Compound  Space group  Case  Theory  Remark  Result  experimental value
indium gallium phosphide (In₄GaP₅)  Cm  neutral P vacancy defect (site 1 of 5), 30-atom cell  DFT (LDA)  doubtful  net spin moment of the cell 0.008 μB; largest spin moment on one atom 0.002 μB  -
cobalt nickel silicide (Co₃NiSi₈)  I4/mmm  Fe-on-Ni substitution, 1 in 4  DFT-PBE  -  density of states within about 0.4 eV of the Fermi level 0.326 states/eV per atom  -
Ir₂P (diiridium phosphide)  Fm-3m  Se-on-P substitution, 1 in 8  DFT-PBE  -  lattice constant a 5.619 Å; mean distance from the doped site to its 8 nearest neighbours 2.488 Å; change in volume per atom 1.562 %  -
Sc4O3Se2S  C2  -  DFT-PBE  -  lattice constant a 10.20 Å; lattice constant b 5.978 Å; lattice constant c 6.475 Å; density 4.088 g/cm³; mean distance to the nearest neighbour 2.270 Å; β of the conventional cell 120.7 °  -
In2GaAl2P5  Cm  (010) surface, 4.0 Å film  HSE06@PBE  -  theoretical band gap 2.71 eV  -
PtS₂ (platinum(IV) sulfide)  P-3m1  freestanding sheet, 1 layer  HSE03  -  ionization potential 6.97 eV  -
tantalum tungsten molybdenum nitride (TaW₂MoN₄)  P3m1  neutral W antisite on the Mo site, 32-atom cell, from the pure elements  DFT-PBE  -  formation energy 0.22 eV  -
(111) antifluorite dipotassium sulfide surface  -  17.2 Å film  DFT-r2SCAN  -  ionization potential 3.33 eV  -
Bi3SbSe3Te3  Cm  (010) surface, 6.3 Å film  DFT-PBE  -  work function 4.65 eV  -
α-quartz SiO2  P3121  (0001) surface, 10.9 Å film  DFT-PBE  -  ionization potential 8.09 eV  SiO2 (amorphous): ionisation energy = 9.4 eV
Si₂GeN₄  Imma  neutral Si vacancy defect (6-fold site), 28-atom cell, from the pure elements  PET-OMAD-S (machine-learned potential)  -  formation energy 8.69 eV  -
titanium vanadium germanide (TiVGe₄)  F222  (110) facet, 8.6 Å film  DFT-PBE  -  work function 4.00 eV  -
Co-Fe compound CoFe₃  P4/mmm  (110) facet, 4.0 Å film  DFT-PBEsol  -  mean distance to the nearest neighbour 2.342 Å; distance between the film's outermost nuclei 1.941 Å; shortest distance between two atoms 2.328 Å  -
Sc3AlN4  P-43m  -  DFT (LDA)  -  hole mass (harmonic mean over directions) 1.950 m_e  -
copper tin fluoride (CuSnF₆)  P-1  neutral F vacancy defect (site 3 of 3), 32-atom cell  DFT-PBEsol  -  mean outward shift of the defect site's first shell of neighbours 0.051 Å; largest shift of a host atom 0.612 Å  -
(110) full-Heusler MnCo₂Sb surface  -  4.2 Å film  DFT (LDA)  doubtful: it includes the strain energy of another functional's geometry  surface energy 1.81 J/m²  -
MgCd₂S₂Se  P3m1  P-on-S substitution (site 4 of 4), 6.25% P  DFT-PBE  -  lattice constant a 4.197 Å; lattice constant c 20.68 Å; mean distance from the doped site to its 4 nearest neighbours 2.545 Å; change in volume per atom 0.106 %  -
antifluorite Na2S  Fm-3m  -  DFT (LDA)  -  theoretical widest gap near the Fermi level 2.156 eV; theoretical gap between filled and empty levels 2.156 eV  -
cesium copper fluoride (Cs₂CuF₆)  Fm-3m  -  TPSS  doubtful: the average over energy may be far from the value at the Fermi level itself, and can even change the other way  density of states within about 0.4 eV of the Fermi level 0.317 states/eV per atom; spin polarisation near the Fermi level 95.32 %  -
hafnium titanium silicide (HfTiSi₂)  P2₁/m  -  DFT-PBE  -  volume 16.2 Å³ per atom  -
epsilon-gallium(II) telluride  -  freestanding sheet, 3 layers  rev-vdW-DF2  -  electron affinity 4.31 eV  -
Sn₂GeSi₅  Pm  neutral Cu in an interstitial position, 32-atom cell, from the pure elements  PET-OMAD-S (machine-learned potential)  -  formation energy 1.17 eV  -
(100) MnZnF₂Cl₂ surface  Cmmm  10.2 Å film  DFT-PBEsol  -  ionization potential 5.96 eV  -
Ni-Cu-Al compound NiCuAl  P3m1  (11-20) facet, 8.0 Å film  EAM (force field)  -  surface energy 1.49 J/m²  -